formula & space group & functional & remark & result \\
\hline
LiNi$_{4}$O$_{5}$ & #87 & DFT (r2SCAN) & - & density ρ 6.13 g/cm^3; formation energy with respect to competing phases 29 meV per atom; cohesive energy 4.74 eV/atom; density of states at the Fermi energy 0.29 per eV per atom \\
Cs$_{3}$Lu$_{3}$Hf$_{2}$S$_{10}$ & #8 & hybrid DFT (HSE06) & - & theoretical bandgap 2.88 eV \\
Pa$_{3}$Ru$_{3}$Ga$_{8}$ & #71 & DFT (r2SCAN) & the magnetic order is undecided & maximum local magnetic moment 0.84 μB; J$_{s}$ 0.05 T; magnitude of the spin polarisation P at the Fermi energy 7 %; E(lowest non-FM order) − E(FM) 0.0 meV per magnetic atom \\
CsHg2ScCl6 & C2/m & r²SCAN+rVV10 & - & enthalpy of formation -1.76 eV/atom \\
Cs$_{2}$TeS$_{2}$ & #44 & DFT (r2SCAN) & - & density ρ 4.11 g/cm^3; cohesive energy 2.89 eV/atom \\
Nb2CuC & P63/mmc & DFT (r2SCAN) & - & signed spin polarisation of the current (majority +, minority −) 0.0 %; minimum plasma energy ħω_p over all directions 3.85 eV; maximum plasma frequency over all directions 5.11 eV; ρλ 11.1 10⁻¹⁶ Ω m²; product of bulk resistivity and mean free path along the most favourable axis 8.9 10⁻¹⁶ Ω m²; ρλ along the worst axis 12.6 10⁻¹⁶ Ω m² \\
Y$_{5}$Ga$_{3}$ & #12 & DFT (r2SCAN) & - & average interband ε$_{2}$ from 800 to 2500 nm 32.4; volume-normalized absorption cross-section of a small spherical particle in water, averaged over λ = 700–1350 nm 6.1 μm² per μm³; volume-normalized absorption cross-section of a small spherical particle in water, averaged over λ = 400–700 nm 21.2 μm² per μm³ \\
BaBiO$_{2}$I & #107 & r²SCAN+rVV10 & - & density ρ 6.97 g/cm^3; formation energy with respect to competing phases 99 meV per atom; cohesive energy 4.35 eV/atom \\
Na$_{3}$SBr & #221 & DFT (r2SCAN) & - & cell volume per atom 28.4 Å³/atom \\
LiBe$_{2}$O$_{2}$ & #166 & r²SCAN+rVV10 & - & smallest principal plasma frequency ħω_p 0.80 eV; flat-surface solar absorptance 46 %; −Re(ε)/Im(ε) at a wavelength of 633 nm 0.52; reflectivity at 633 nm 63 %; daylight transmittance at a film thickness of 10 nm 99 %; polarization contrast in reflectance at 633 nm 79 points \\
PtBe & #123 & DFT (r2SCAN) & - & resistivity ρ at 300 K 5.8 uOhm cm \\
LaMgCd$_{2}$ & #225 & DFT (r2SCAN) & - & ρ$_{ph}$(300 K) along the best-conducting direction (r2SCAN) 16.78 uOhm cm; ratio of the largest to the smallest principal resistivity calculated with r2SCAN 1; phonon-limited resistivity at 77 K from the Ziman formula (r2SCAN) 3.46 uOhm cm; temperature coefficient of the phonon-limited resistivity at 300 K in r2SCAN 0.35 % per K; Drude relaxation time at 300 K (r2SCAN) 12.5 fs; ħω_p (r²SCAN) 4.82 eV \\